Computed values

PBEsol run on Ga6PNSb4 [C222] finished: density of states within about 0.4 eV of the Fermi energy = 0.207 states/eV per atom, G_Hill = 28.60 GPa, Young's modulus E in the Hill approximation = 74.80 GPa, highest Gamma-point phonon wavenumber of the calculated cell = 434.0 cm^-1, mixing energy relative to Ga3NSb2 and Ga3PSb2 in the I-4m2 structure = -18.29 meV/atom, ν_VRH = 0.308
HSE06 run on θ-MnN [I4/mmm], (001) in-plane biaxial strain of +2.4% finished: density of states within about 0.4 eV of the Fermi energy = 0.215 states/eV per atom, highest Gamma-point phonon wavenumber of the calculated cell = 606.7 cm^-1, maximum site-projected spin moment = 3.710 μB, E_strain = 14.56 meV/atom, mean in-plane stress (negative in compression) = 6.931 GPa [lab value: unstrained MnN (θ, tetragonally distorted rocksalt, I4/mmm): ordered moment = 3.3 μB (for Mn, 298 K, neutron powder diffraction)]
r2SCAN run on Al6AgCuTa4 [C2/m] finished: density of states within about 0.4 eV of the Fermi energy = 0.387 states/eV per atom
HSE03+SOC run on Zr5HfC3N3 [P3m1] finished: density of states within about 0.4 eV of the Fermi energy = 0.205 states/eV per atom
HSE06 run on AuAgIn3Sn [Pmm2] finished: density of states within about 0.4 eV of the Fermi energy = 0.331 states/eV per atom
r2SCAN+SOC run on In2Ga2PSbN2 [Pm] finished: density of states within about 0.4 eV of the Fermi energy = 0.099 states/eV per atom
SCAN run on InCr4 [P-1] finished: density of states within about 0.4 eV of the Fermi energy = 0.711 states/eV per atom
PBEsol run on Sn2Mo [I4/mcm] finished: density of states within about 0.4 eV of the Fermi energy = 0.492 states/eV per atom, G_Hill = 83.45 GPa, Young's modulus E in the Hill approximation = 206.4 GPa, stiffness matrix element C11 = 240.9 GPa, stiffness matrix element C12 = 61.40 GPa, stiffness matrix element C13 = 78.30 GPa
r2SCAN+rVV10 run on GaAu2Mg2 [C2/m] finished: density of states within about 0.4 eV of the Fermi energy = 0.264 states/eV per atom
HSE06 run on Al2ZrSr2BaO9 [P-3m1] finished: density of states within about 0.4 eV of the Fermi energy = 0.454 states/eV per atom, highest Gamma-point phonon wavenumber of the calculated cell = 783.8 cm^-1, mixing energy relative to Sr3ZrAl2O9 and Ba3ZrAl2O9 in the P-3m1 structure = 8.179 meV/atom
r2SCAN run on NdIr2 [Fd-3m] finished: density of states within about 0.4 eV of the Fermi energy = 1.599 states/eV per atom, electron spin polarization in an energy window around EF = 68.37 %, maximum site-projected spin moment = 3.328 μB
r2SCAN run on TaInSe4 [P2/c] finished: density of states within about 0.4 eV of the Fermi energy = 0.129 states/eV per atom
PBEsol run on Pt3La4O8 [I4/mmm], in the La4Ni3O8 lattice finished: density of states within about 0.4 eV of the Fermi energy = 0.222 states/eV per atom
SOGGA run on Bi2YLa [C2/m] finished: density of states within about 0.4 eV of the Fermi energy = 0.196 states/eV per atom
rev-vdW-DF2 run on PtPdGe2 [Pmn2_1] finished: density of states within about 0.4 eV of the Fermi energy = 0.292 states/eV per atom
HISS run on MnFeIn2 [P4/mmm] (remark: doubtful: it relaxed to a cell whose proportions differ from the given one's by over 8%) finished: density of states within about 0.4 eV of the Fermi energy = 0.281 states/eV per atom, electron spin polarization in an energy window around EF = -3.72 %, highest Gamma-point phonon wavenumber of the calculated cell = 213.1 cm^-1, maximum site-projected spin moment = 4.412 μB